We ran AM05 on Zn6Hg2S6TeSe (Imm2) and found that its mean electron mass is 0.11 electron masses. We ran HSE06 on rocksaline MgWN2 ((0001) in-plane biaxial strain of -1%) (remark: doubtful: two programs disagree under PBEsol) and found that its mean electron mass is 0.57 electron masses. We ran WC on KIrS2 (#164) and found that its mean electron mass is 0.42 electron masses. When YAgSe2 (#12) is calculated with r2SCAN (remark: doubtful), the mean electron mass is 0.83 electron masses.